Relaxed structures from a DFT study of these cases:
- W on Ga's site with added H near the interface of amorphous Al2O3 on β-Ga2O3(-201)
- W on Ga's site near the interface of amorphous Al2O3 on β-Ga2O3(-201)

They can include metastable forms and reference structures, such as a clean host or a free molecule. Learned potentials proposed many of the starting structures, and made any amorphous part.

A periodic cell (Al48Ga59HO162W), relaxed in r2SCAN:
271
Lattice="10.5862 0 0 0.3246 10.5813 0 0 0 25.3893" pbc="T T T"
Al 0.454 9.924 0.033
Ga 5.97 8.675 0.126
Ga 3.681 6.655 0.22
Ga 9.876 2.249 0.347
Ga 7.827 0.137 0.425
Ga 1.691 4.23 0.451
O 3.38 4.853 0.827
O 5.45 6.939 0.794
O 7.6 9.073 1.045
O 0.984 2.666 1.091
O 0.395 5.509 1.072
O 4.764 9.95 1.109
O 9.589 0.464 1.184
O 3.882 1.909 1.242
O 6.209 4.014 1.156
O 8.39 6.134 1.165
O 6.651 1.43 1.268
O 2.615 7.691 1.289
O 10.493 8.489 1.312
O 1.851 10.427 1.319
O 8.824 3.387 1.414
Ga 6.468 5.884 2.024
Ga 4.349 3.762 2.09
Ga 2.085 1.601 2.233
Ga 1.046 7.187 2.25
Ga 8.698 8.025 2.186
Ga 3.218 9.275 2.171
Ga 5.076 0.795 2.422
Ga 7.28 2.901 2.478
Ga 9.396 4.948 2.477
Ga 10.853 10.116 2.634
O 4.949 5.309 3.133
O 2.773 3.211 3.168
O 7.132 7.362 3.163
O 3.327 0.388 3.304
O 5.515 2.532 3.336
O 9.908 6.721 3.259
O 7.676 4.645 3.353
O 2.085 6.033 3.431
O 4.298 8.191 3.421
O 1.501 8.835 3.411
O 0.642 1.079 3.494
O 9.269 9.45 3.456
O 6.466 10.262 3.513
O 8.341 1.773 3.597
O 10.537 3.935 3.571
Ga 3.797 6.499 3.961
Ga 5.999 8.541 4.015
Ga 1.674 4.361 4.076
Ga 7.808 0.109 4.153
Ga 10.024 2.271 4.151
Ga 9.775 6.902 5.131
Ga 3.213 0.539 5.159
Ga 5.399 2.672 5.195
Ga 7.579 4.794 5.201
Ga 1.403 8.969 5.252
O 4.913 0.983 5.721
O 7.099 3.105 5.744
O 9.287 5.226 5.721
O 0.871 7.294 5.744
O 3.088 9.449 5.757
O 4.242 3.862 5.945
O 1.514 4.501 5.941
O 6.425 5.989 5.934
O 3.68 6.621 5.869
O 8.631 8.084 5.939
O 5.88 8.736 5.896
O 7.713 0.292 5.991
O 2.09 1.734 5.979
O 9.908 2.41 5.998
O 10.819 10.189 5.973
Ga 4.873 5.408 6.943
Ga 7.072 7.521 6.947
Ga 4.12 8.377 6.948
Ga 0.532 1.149 6.991
Ga 8.134 2.051 7.006
Ga 2.704 3.275 6.986
Ga 10.323 4.163 6.982
Ga 1.925 6.253 6.962
Ga 9.261 9.615 6.979
Ga 6.278 10.514 6.97
O 9.357 0.804 7.994
O 6.568 1.482 7.998
O 0.96 2.927 8.018
O 8.769 3.594 7.997
O 3.123 5.041 8
O 0.372 5.684 8.001
O 5.304 7.154 7.963
O 2.555 7.795 7.972
O 7.492 9.277 7.97
O 4.74 9.919 7.987
O 1.567 0.077 8.228
O 3.739 2.223 8.237
O 5.919 4.34 8.192
O 8.113 6.451 8.181
O 10.303 8.555 8.216
Ga 3.26 0.531 8.773
Ga 5.426 2.676 8.798
Ga 7.608 4.786 8.759
Ga 9.799 6.88 8.768
Ga 1.414 8.973 8.802
Ga 9.267 0.943 9.848
Ga 5.215 7.307 9.832
Ga 7.381 9.455 9.829
Ga 0.867 3.069 9.878
Ga 3.012 5.196 9.874
O 6.916 7.765 10.348
O 0.373 1.384 10.42
O 4.713 5.624 10.386
O 9.081 9.855 10.408
O 5.888 0.105 10.549
O 2.542 3.533 10.498
O 3.139 0.689 10.638
O 8.101 2.156 10.568
O 10.298 4.283 10.642
O 7.543 4.924 10.615
O 9.69 7.028 10.637
O 4.043 8.472 10.628
O 5.31 2.859 10.669
O 1.827 6.33 10.698
O 1.293 9.084 10.659
Ga 6.55 1.587 11.612
Ga 8.737 3.68 11.616
Ga 5.793 4.607 11.626
Ga 7.949 6.714 11.636
Ga 4.668 10.065 11.577
Ga 1.411 0.332 11.67
Ga 3.592 2.501 11.743
Ga 0.255 5.824 11.695
Ga 2.506 7.842 11.716
Ga 10.136 8.785 11.655
O 6.352 6.217 12.505
O 7.022 3.293 12.633
O 8.578 8.234 12.648
O 10.759 10.319 12.634
O 4.762 1.258 12.72
O 2.031 1.916 12.682
O 5.781 9.079 12.73
O 2.901 9.646 12.678
O 7.591 0.531 12.824
O 9.803 2.631 12.813
O 4.261 4.093 12.806
O 9.123 5.452 12.756
O 0.691 7.497 12.792
H 1.149 4.646 12.861
O 3.527 6.826 12.95
Ga 5.217 7.454 13.293
Ga 9.302 0.964 13.352
Ga 0.893 3.173 13.421
Ga 7.447 9.433 13.415
Al 7.023 3.34 14.413
W 4.109 5.214 14.403
Al 4.667 1.214 14.524
Al 2.79 9.713 14.452
Al 9.027 5.521 14.597
Al 0.561 7.592 14.611
O 6.044 4.768 14.702
O 4.457 10.15 14.904
O 6.287 1.824 15.009
O 8.615 3.83 15.038
O 2.392 5.242 14.979
O 10.635 5.974 15.136
O 5.461 7.564 15.126
O 1.257 0.2 15.152
O 9.094 0.99 15.187
O 0.746 2.921 15.241
O 2.156 8.214 15.166
O 7.292 9.566 15.246
O 7.963 6.703 15.373
O 9.98 8.729 15.391
O 3.474 2.149 15.47
Al 6.305 6.149 16.022
Al 7.315 0.684 16.118
Al 1.782 1.649 16.05
Al 5.556 9.099 16.107
Al 9.63 2.716 16.21
Al 10.482 10.316 16.173
O 4.494 5.498 16.27
Al 3.995 3.625 16.369
Al 1.208 5.137 16.436
Al 8.451 8.238 16.401
Al 2.329 8.266 16.972
O 5.624 0.128 17.053
O 0.103 1.346 17.129
O 7.974 2.233 17.076
O 10.406 4.151 17.218
O 3.935 9.033 17.23
O 8.718 10.182 17.239
O 6.962 5.114 17.342
O 1.455 6.744 17.34
O 6.686 8.007 17.304
O 2.566 4.086 17.406
O 1.011 9.41 17.468
O 2.561 0.984 17.594
O 9.277 7.159 17.723
O 5.052 3.344 17.818
Al 4.068 0.111 17.918
Al 6.989 3.347 18.136
Al 1.039 0.373 18.316
Al 8.181 5.877 18.342
Al 0.296 7.395 18.689
Al 7.795 0.482 18.825
Al 3.737 4.123 18.768
Al 10.184 4.069 18.959
O 8.438 4.217 19.051
Al 6.597 8.226 19.09
O 6.661 1.856 19.212
O 10.699 5.712 19.567
O 2.085 7.882 19.618
O 4.356 0.432 19.665
O 4.14 5.556 19.673
O 7.433 6.748 19.698
O 4.901 8.331 19.71
O 7.534 9.573 19.692
O 9.144 0.63 19.896
O 0.435 2.834 19.884
O 10.282 8.543 19.937
O 1.151 0.13 19.984
O 3.434 2.938 20.036
Al 3.589 7.172 20.125
Al 5.202 2.05 20.259
Al 4.401 9.704 20.8
Al 10.512 1.231 20.921
Al 1.898 3.043 20.857
Al 1.213 9.063 20.866
Al 9.039 9.561 20.871
O 5.788 3.703 20.959
Al 5.01 5.282 21.344
Al 0.308 5.807 21.316
Al 7.962 6.46 21.375
O 1.633 4.637 21.698
O 9.224 5.216 21.84
O 4.075 6.847 21.808
O 2.906 9.399 21.775
O 8.621 7.995 21.919
O 10.581 10.2 21.942
O 5.38 1.456 21.969
O 1.546 1.788 21.981
O 0.899 7.311 22.008
O 6.392 6.217 22.079
O 5.529 9.299 22.089
O 9.474 2.178 22.242
O 8.127 10.513 22.323
Al 6.143 0.054 22.747
Al 5.591 3.113 22.756
O 4.277 4.392 22.772
Al 5.474 7.624 22.83
Al 8.878 3.712 22.896
Al 9.243 0.618 23.222
Al 2.638 4.741 23.183
O 7.178 3.68 23.485
Al 3.096 9.39 23.564
Al 1.729 1.698 23.701
Al 0.971 7.355 23.743
Al 8.613 8.271 23.668
O 6.907 7.944 23.997
O 3.047 0.509 24.114
O 2.059 3.386 24.166
O 2.183 6.115 24.226
O 9.857 7.024 24.239
O 4.259 8.137 24.197
O 1.518 8.936 24.271
O 0.225 1.009 24.372
O 5.259 2.399 24.408
O 9.743 4.126 24.408
O 9.399 9.707 24.413
O 6.191 10.482 24.505
O 8.25 1.657 24.683
Al 6.807 2.866 25.143
Al 4.482 0.954 25.153
Al 9.576 5.64 25.297

A periodic cell (Al48Ga59HO162W, charge -2, net moment 2 μB), relaxed in r2SCAN:
271
Lattice="10.5862 0 0 0.3246 10.5813 0 0 0 25.3893" pbc="T T T"
Al 0.462 9.926 0.034
Ga 5.974 8.682 0.123
Ga 3.691 6.656 0.22
Ga 9.881 2.249 0.345
Ga 7.832 0.143 0.42
Ga 1.7 4.23 0.456
O 3.393 4.853 0.809
O 5.461 6.942 0.778
O 7.61 9.075 1.029
O 0.992 2.66 1.076
O 6.217 4.018 1.141
O 0.407 5.511 1.055
O 8.399 6.136 1.147
O 4.772 9.958 1.092
O 9.594 0.468 1.175
O 6.658 1.439 1.249
O 3.889 1.911 1.231
O 2.618 7.699 1.271
O 10.502 8.496 1.297
O 1.855 10.431 1.307
O 8.824 3.393 1.391
Ga 6.475 5.887 2.018
Ga 4.357 3.766 2.084
Ga 2.091 1.604 2.231
Ga 1.055 7.193 2.247
Ga 8.705 8.028 2.181
Ga 3.224 9.278 2.168
Ga 5.078 0.8 2.422
Ga 7.285 2.906 2.474
Ga 9.4 4.954 2.473
Ga 10.858 10.12 2.632
O 2.775 3.217 3.148
O 4.956 5.313 3.117
O 7.139 7.365 3.146
O 9.914 6.726 3.245
O 3.33 0.39 3.294
O 5.52 2.536 3.323
O 7.68 4.649 3.341
O 2.095 6.034 3.413
O 4.307 8.191 3.402
O 1.509 8.838 3.4
O 9.273 9.453 3.442
O 0.646 1.084 3.482
O 6.476 10.261 3.492
O 8.35 1.772 3.578
O 10.546 3.933 3.552
Ga 3.806 6.5 3.965
Ga 6.006 8.54 4.016
Ga 1.681 4.365 4.077
Ga 7.812 0.111 4.151
Ga 10.029 2.274 4.153
Ga 9.772 6.907 5.127
Ga 3.214 0.547 5.159
Ga 5.397 2.682 5.19
Ga 7.576 4.801 5.198
Ga 1.405 8.972 5.249
O 4.92 0.986 5.702
O 7.103 3.106 5.73
O 9.29 5.225 5.707
O 0.873 7.294 5.731
O 3.093 9.452 5.743
O 4.237 3.873 5.933
O 1.508 4.507 5.938
O 6.421 5.999 5.922
O 3.678 6.63 5.867
O 8.628 8.092 5.932
O 5.882 8.745 5.892
O 7.718 0.295 5.985
O 2.084 1.743 5.968
O 9.905 2.413 5.996
O 10.82 10.194 5.968
Ga 4.869 5.417 6.943
Ga 7.07 7.526 6.949
Ga 4.119 8.385 6.95
Ga 0.535 1.153 6.993
Ga 8.136 2.055 7.004
Ga 2.702 3.282 6.985
Ga 10.32 4.169 6.983
Ga 1.92 6.259 6.964
Ga 9.262 9.617 6.98
Ga 6.28 10.518 6.965
O 9.36 0.803 7.994
O 6.572 1.481 7.989
O 0.954 2.93 8.015
O 8.766 3.597 7.996
O 3.119 5.046 7.995
O 0.366 5.689 8.001
O 5.304 7.162 7.96
O 2.55 7.802 7.965
O 7.494 9.28 7.971
O 4.74 9.932 7.973
O 1.572 0.081 8.228
O 3.74 2.222 8.22
O 5.92 4.343 8.178
O 8.115 6.451 8.174
O 10.303 8.554 8.213
Ga 3.266 0.533 8.786
Ga 5.428 2.676 8.783
Ga 7.605 4.79 8.761
Ga 9.796 6.883 8.783
Ga 1.412 8.98 8.803
Ga 9.271 0.936 9.85
Ga 5.198 7.331 9.835
Ga 7.377 9.45 9.834
Ga 0.857 3.083 9.877
Ga 2.996 5.212 9.873
O 6.909 7.759 10.344
O 0.374 1.391 10.421
O 4.702 5.642 10.369
O 9.08 9.849 10.41
O 2.536 3.54 10.482
O 4.018 8.545 10.543
O 5.887 0.092 10.568
O 3.147 0.724 10.645
O 8.109 2.148 10.572
O 5.327 2.84 10.643
O 7.534 4.917 10.617
O 9.663 7.03 10.648
O 10.288 4.29 10.654
O 1.798 6.349 10.672
O 1.274 9.1 10.661
Ga 6.551 1.582 11.611
Ga 8.732 3.678 11.628
Ga 5.79 4.609 11.604
Ga 2.504 7.896 11.646
Ga 4.661 10.062 11.608
Ga 1.398 0.368 11.694
Ga 3.594 2.481 11.709
Ga 0.243 5.841 11.706
Ga 7.919 6.716 11.66
Ga 10.113 8.784 11.679
O 6.322 6.206 12.506
O 7.035 3.265 12.632
O 10.745 10.325 12.643
O 4.759 1.246 12.736
O 2.027 1.947 12.687
O 4.286 4.045 12.708
O 8.545 8.237 12.658
O 5.737 9.015 12.741
O 2.889 9.723 12.671
O 7.573 0.509 12.83
O 9.802 2.623 12.822
O 9.099 5.444 12.773
O 0.631 7.502 12.797
H 1.119 4.657 12.87
O 3.439 6.986 12.909
Ga 9.277 0.96 13.358
Ga 0.886 3.183 13.444
Ga 5.137 7.374 13.365
Ga 7.386 9.415 13.415
Al 7.031 3.309 14.412
W 4.064 4.999 14.386
Al 2.793 9.688 14.444
Al 4.657 1.208 14.545
Al 9.01 5.505 14.617
Al 0.546 7.576 14.609
O 6.06 4.719 14.692
O 4.456 10.133 14.915
O 6.296 1.794 15.017
O 2.366 5.134 15.016
O 8.622 3.802 15.051
O 1.257 0.161 15.18
O 9.087 0.976 15.196
O 10.624 5.964 15.152
O 5.475 7.57 15.167
O 2.141 8.197 15.169
O 0.728 2.864 15.252
O 7.295 9.56 15.255
O 7.938 6.671 15.401
O 9.966 8.709 15.402
O 3.476 2.094 15.549
Al 6.222 6.071 15.991
Al 7.314 0.665 16.122
Al 1.783 1.617 16.071
Al 5.564 9.085 16.124
Al 9.634 2.692 16.216
Al 10.471 10.292 16.178
O 4.504 5.478 16.34
Al 4.015 3.638 16.407
Al 8.424 8.211 16.393
Al 1.223 5.125 16.458
Al 2.34 8.244 16.961
O 5.622 0.129 17.066
O 0.091 1.312 17.147
O 7.98 2.214 17.103
O 10.412 4.134 17.223
O 3.93 9.028 17.247
O 8.724 10.181 17.249
O 6.96 5.091 17.345
O 6.712 8.055 17.338
O 1.464 6.733 17.357
O 2.556 4.062 17.461
O 0.997 9.362 17.493
O 2.536 0.953 17.629
O 9.278 7.154 17.727
Al 4.061 0.111 17.916
O 5.058 3.309 17.882
Al 6.994 3.347 18.147
Al 1.02 0.335 18.327
Al 8.165 5.884 18.329
Al 0.296 7.414 18.672
Al 7.815 0.499 18.817
Al 3.745 4.137 18.785
Al 10.19 4.081 18.961
O 8.445 4.233 19.064
Al 6.614 8.252 19.1
O 6.689 1.861 19.243
O 10.715 5.721 19.568
O 2.098 7.886 19.64
O 4.361 0.445 19.665
O 4.155 5.567 19.692
O 7.437 6.76 19.7
O 4.915 8.346 19.719
O 7.549 9.595 19.71
O 9.168 0.634 19.89
O 0.435 2.846 19.897
O 10.288 8.546 19.944
O 1.158 0.125 19.999
O 3.444 2.957 20.068
Al 3.607 7.185 20.128
Al 5.207 2.067 20.246
Al 4.408 9.721 20.8
Al 10.525 1.237 20.923
Al 1.899 3.055 20.862
Al 1.221 9.059 20.875
Al 9.049 9.574 20.871
O 5.803 3.717 20.966
Al 0.318 5.822 21.311
Al 5.022 5.295 21.35
Al 7.972 6.471 21.37
O 1.639 4.65 21.704
O 9.233 5.229 21.837
O 4.089 6.863 21.815
O 2.918 9.411 21.782
O 8.628 8.005 21.921
O 10.586 10.207 21.946
O 5.384 1.468 21.962
O 1.551 1.796 21.983
O 0.904 7.324 22.011
O 6.404 6.229 22.082
O 5.543 9.312 22.084
O 9.481 2.186 22.237
O 8.137 10.531 22.318
Al 6.153 0.07 22.738
Al 5.6 3.121 22.752
O 4.289 4.405 22.777
Al 5.485 7.64 22.829
Al 8.886 3.72 22.887
Al 9.251 0.627 23.222
Al 2.648 4.749 23.186
O 7.189 3.686 23.479
Al 3.106 9.401 23.567
Al 1.737 1.705 23.703
Al 0.98 7.362 23.746
Al 8.622 8.274 23.67
O 6.916 7.954 23.993
O 3.058 0.52 24.111
O 2.07 3.392 24.162
O 2.194 6.128 24.215
O 9.866 7.028 24.234
O 4.273 8.157 24.191
O 1.526 8.945 24.265
O 0.233 1.012 24.364
O 5.271 2.405 24.4
O 9.755 4.135 24.39
O 9.408 9.71 24.405
O 6.202 10.492 24.493
O 8.261 1.658 24.668
Al 6.819 2.87 25.142
Al 4.496 0.959 25.152
Al 9.587 5.639 25.289

A periodic cell (Al48Ga59HO162W, charge -1, net moment 3 μB), relaxed in r2SCAN:
271
Lattice="10.5862 0 0 0.3246 10.5813 0 0 0 25.3893" pbc="T T T"
Al 0.455 9.921 0.035
Ga 5.969 8.679 0.126
Ga 3.684 6.653 0.22
Ga 7.826 0.138 0.422
Ga 9.876 2.241 0.35
Ga 1.695 4.224 0.461
O 3.387 4.85 0.81
O 5.455 6.938 0.778
O 7.605 9.071 1.032
O 0.986 2.655 1.079
O 6.213 4.014 1.145
O 0.401 5.507 1.057
O 8.395 6.134 1.15
O 4.767 9.953 1.095
O 9.588 0.462 1.178
O 3.884 1.907 1.234
O 6.653 1.435 1.252
O 2.615 7.694 1.273
O 10.498 8.49 1.298
O 1.851 10.425 1.308
O 8.821 3.388 1.394
Ga 6.471 5.884 2.016
Ga 4.352 3.762 2.084
Ga 2.088 1.598 2.232
Ga 1.052 7.187 2.244
Ga 8.701 8.023 2.18
Ga 3.22 9.273 2.167
Ga 5.076 0.795 2.42
Ga 7.282 2.902 2.474
Ga 9.398 4.949 2.47
Ga 10.856 10.114 2.633
O 2.773 3.213 3.15
O 4.953 5.309 3.119
O 7.135 7.36 3.147
O 9.914 6.719 3.246
O 3.329 0.383 3.295
O 5.518 2.529 3.326
O 7.681 4.643 3.343
O 2.091 6.032 3.419
O 4.302 8.188 3.409
O 1.508 8.832 3.401
O 9.271 9.446 3.444
O 0.644 1.078 3.483
O 6.471 10.257 3.498
O 8.346 1.769 3.581
O 10.542 3.931 3.556
Ga 3.804 6.495 3.962
Ga 6.003 8.535 4.013
Ga 7.811 0.105 4.147
Ga 10.027 2.269 4.147
Ga 1.679 4.361 4.074
Ga 9.782 6.897 5.124
Ga 3.219 0.533 5.155
Ga 5.403 2.667 5.19
Ga 7.585 4.79 5.196
Ga 1.412 8.962 5.246
O 4.92 0.976 5.716
O 7.106 3.099 5.738
O 9.294 5.22 5.718
O 0.879 7.288 5.744
O 3.096 9.443 5.757
O 4.246 3.859 5.938
O 1.516 4.499 5.939
O 6.431 5.986 5.929
O 3.685 6.62 5.872
O 8.639 8.079 5.934
O 5.886 8.734 5.896
O 7.721 0.284 5.984
O 2.093 1.73 5.969
O 9.91 2.405 5.992
O 10.826 10.183 5.964
Ga 4.879 5.403 6.937
Ga 7.081 7.516 6.941
Ga 0.539 1.142 6.98
Ga 8.143 2.043 6.998
Ga 2.709 3.269 6.978
Ga 10.33 4.159 6.979
Ga 1.932 6.249 6.966
Ga 4.127 8.37 6.951
Ga 9.271 9.608 6.97
Ga 6.286 10.503 6.965
O 9.367 0.792 7.988
O 6.582 1.466 7.994
O 0.962 2.917 8.009
O 8.779 3.584 7.998
O 3.131 5.034 8
O 0.384 5.675 8.014
O 5.315 7.149 7.967
O 2.566 7.786 7.987
O 7.503 9.267 7.969
O 4.751 9.908 7.998
O 1.57 0.075 8.232
O 3.742 2.215 8.231
O 5.926 4.337 8.188
O 8.12 6.451 8.187
O 10.309 8.553 8.221
Ga 3.267 0.524 8.77
Ga 5.437 2.664 8.775
Ga 7.617 4.78 8.75
Ga 9.808 6.876 8.77
Ga 1.421 8.97 8.804
Ga 9.283 0.928 9.837
Ga 5.227 7.298 9.832
Ga 7.396 9.441 9.823
Ga 0.865 3.062 9.864
Ga 3.023 5.183 9.87
O 0.381 1.377 10.43
O 4.725 5.617 10.387
O 6.926 7.757 10.367
O 9.091 9.846 10.419
O 2.542 3.516 10.483
O 5.901 0.078 10.566
O 3.149 0.672 10.648
O 8.118 2.142 10.558
O 5.329 2.827 10.645
O 10.306 4.279 10.646
O 7.555 4.92 10.615
O 9.707 7.027 10.649
O 4.062 8.446 10.675
O 1.306 9.08 10.671
O 1.865 6.312 10.753
Ga 6.567 1.574 11.594
Ga 8.748 3.663 11.603
Ga 5.818 4.584 11.597
Ga 7.96 6.706 11.644
Ga 4.685 10.052 11.594
Ga 1.415 0.322 11.677
Ga 3.595 2.462 11.698
Ga 0.262 5.816 11.702
Ga 2.517 7.845 11.735
Ga 10.145 8.779 11.659
O 6.357 6.202 12.515
O 7.041 3.271 12.612
O 4.763 1.249 12.726
O 2.042 1.903 12.693
O 4.267 4.06 12.699
O 8.591 8.225 12.668
O 2.908 9.622 12.7
O 10.77 10.307 12.655
O 7.606 0.53 12.826
O 9.81 2.627 12.813
O 9.131 5.452 12.764
O 0.715 7.496 12.813
O 5.79 9.079 12.772
H 1.152 4.635 12.856
O 3.563 6.806 13.01
Ga 5.274 7.444 13.34
Ga 9.314 0.963 13.358
Ga 0.9 3.164 13.421
Ga 7.468 9.44 13.423
W 3.971 5.166 14.256
Al 7.019 3.325 14.389
Al 4.661 1.242 14.529
Al 2.793 9.711 14.471
O 5.996 4.704 14.647
Al 9.014 5.522 14.601
Al 0.544 7.608 14.627
O 4.446 10.185 14.937
O 6.293 1.812 15.002
O 8.602 3.829 15.037
O 2.32 5.086 15.023
O 1.268 0.204 15.166
O 9.086 0.992 15.194
O 0.709 2.886 15.233
O 10.616 5.994 15.156
O 5.439 7.563 15.169
O 2.152 8.208 15.184
O 7.293 9.562 15.258
O 7.917 6.68 15.373
O 9.96 8.735 15.41
O 3.492 2.254 15.466
Al 6.219 6.04 15.931
Al 1.784 1.667 16.041
Al 7.308 0.69 16.125
Al 5.565 9.1 16.134
Al 9.619 2.714 16.205
O 4.444 5.441 16.214
Al 10.457 10.323 16.2
Al 3.974 3.706 16.446
Al 8.41 8.225 16.396
Al 1.184 5.155 16.475
Al 2.324 8.277 16.993
O 5.623 0.154 17.059
O 0.095 1.355 17.139
O 7.962 2.247 17.08
O 10.392 4.152 17.22
O 3.929 9.049 17.247
O 6.91 5.114 17.325
O 6.703 8.083 17.337
O 8.719 10.209 17.253
O 1.437 6.762 17.355
O 2.535 4.105 17.487
O 1.008 9.425 17.475
O 2.566 1.009 17.58
O 9.257 7.155 17.717
Al 4.068 0.13 17.917
O 5.026 3.355 17.878
Al 6.973 3.356 18.14
Al 1.045 0.392 18.311
Al 8.125 5.898 18.314
Al 0.271 7.401 18.69
Al 7.796 0.499 18.83
Al 3.712 4.129 18.833
Al 10.162 4.089 18.961
O 8.414 4.248 19.037
Al 6.594 8.259 19.105
O 6.663 1.869 19.222
O 10.696 5.724 19.571
O 2.086 7.901 19.619
O 4.352 0.451 19.663
O 4.129 5.574 19.699
O 7.415 6.765 19.695
O 4.896 8.35 19.718
O 7.531 9.6 19.713
O 9.145 0.645 19.897
O 0.415 2.857 19.894
O 10.275 8.558 19.932
O 1.152 0.149 19.981
O 3.419 2.939 20.086
Al 3.585 7.195 20.142
Al 5.201 2.064 20.262
Al 4.399 9.726 20.802
Al 10.505 1.242 20.924
Al 1.872 3.055 20.877
Al 1.21 9.077 20.862
Al 9.037 9.577 20.877
O 5.781 3.719 20.96
Al 0.301 5.819 21.319
Al 5.008 5.3 21.359
Al 7.958 6.471 21.367
O 1.624 4.65 21.709
O 9.216 5.223 21.829
O 4.076 6.867 21.821
O 2.905 9.414 21.773
O 8.621 8.002 21.915
O 10.58 10.207 21.936
O 5.383 1.467 21.966
O 1.526 1.792 21.989
O 0.896 7.324 22.001
O 6.392 6.231 22.08
O 5.533 9.314 22.084
O 9.466 2.185 22.238
O 8.13 10.526 22.32
Al 6.148 0.066 22.746
Al 5.588 3.122 22.76
O 4.277 4.406 22.779
Al 5.476 7.643 22.834
Al 8.873 3.718 22.892
Al 9.243 0.627 23.227
Al 2.636 4.749 23.192
O 7.176 3.686 23.48
Al 3.097 9.4 23.564
Al 1.726 1.702 23.708
Al 0.974 7.363 23.739
Al 8.616 8.272 23.668
O 6.91 7.955 23.991
O 3.05 0.519 24.108
O 2.061 3.389 24.164
O 2.187 6.13 24.215
O 9.86 7.025 24.228
O 4.265 8.158 24.192
O 1.519 8.945 24.26
O 0.223 1.009 24.367
O 5.26 2.402 24.403
O 9.746 4.136 24.389
O 9.403 9.707 24.404
O 6.196 10.49 24.498
O 8.253 1.656 24.67
Al 6.81 2.866 25.144
Al 4.487 0.955 25.153
Al 9.582 5.64 25.288
